Calculated properties

RbKIn2Sb2H2 in Pm by r²SCAN -> energy relative to the composition-weighted average of KInSbH and RbInSbH in their R3m forms 0.486 meV per atom